| compound | symmetry | case | method | remark | result |
|---|---|---|---|---|---|
| NaO | Immm | -2.4% biaxial strain in the (010) plane | PBEsol | - | conduction-band effective mass 0.75 mₑ |
| ScTiIr6B | F-43m | - | MACE-MPA-0 (machine-learned potential) | - | isotropic shear modulus μ (Hill approximation) 134.9 GPa; Young's modulus (Voigt–Reuss–Hill average) 349.3 GPa; C11 455.4 GPa; C12 196.9 GPa; C44 138.8 GPa |
| ordered Ba0.75Sr0.25Si2 | Cmmm | - | PBEsol | - | electronic density of states near the Fermi level (within about 0.4 eV) 0.516 states/eV per atom |
| Si2N2O | Imm2 | - | PBEsol | doubtful | harmonic mean of the directional hole effective masses 2.382 mₑ |
| hexagonal Gd2O3 | - | +2.4% strain along [0001], no Poisson relaxation | PBE | - | highest spin moment of any atom 6.773 Bohr magnetons; strain-induced change in total energy 3.541 meV per atom; axial stress under uniaxial loading (tensile positive) 3.650 GPa |
| TaSbI | P-6m2 | - | SevenNet-l3i5 (machine-learned potential) | doubtful: it includes the strain energy of another functional's geometry | enthalpy of formation -0.07 eV per atom |
| Cu2CoSnSe4 | Fmm2 | +3% uniaxial strain along [001], other dimensions held | LDA | - | electronic density of states near the Fermi level (within about 0.4 eV) 0.555 states/eV per atom; highest spin moment of any atom 1.792 Bohr magnetons |
| Co5Pd | R32 | - | PBEsol | - | total magnetic moment per atom 1.45 Bohr magnetons per atom |
| PbFe2ZrO6 | R3 | - | PBE | - | highest spin moment of any atom 3.740 Bohr magnetons |
| ordered Ge0.75Si0.25 | P-4m2 | - | r2SCAN | - | calculated smallest direct gap 0.883 eV |
| ordered Na0.5Li0.5TaO3 | R3 | - | WC | - | mean atomic volume 12.0 Å³/atom |
| ordered Cd0.8Hg0.2S | P3m1 | -1.6% [0001] uniaxial strain | PBEsol | - | mean atomic volume 24.8 Å³/atom |
| ordered Sn1.5Ge1.5N4 | R3 | - | HSE06@PBE | - | calculated VBM–CBM gap 1.45 eV |
| wurtzite GaN | - | biaxially strained by +2% in the (0001) plane | PET-MAD-S 1.6 (machine-learned potential) | - | strain-induced change in total energy 11.49 meV per atom; avg. in-plane stress (+ = tension) 7.892 GPa |
| BaMnO3 | R3m | +4.5% (0001) biaxial strain, out-of-plane dimension fixed | optB88-vdW | - | total magnetic moment per atom 0.20 Bohr magnetons per atom |
| hexagonal La2O2S | P-3m1 | +2.4% biaxial strain in the (10-10) plane, other dimensions held | PBEsol | without LO-TO splitting | highest Γ-point phonon frequency 388 cm^-1 |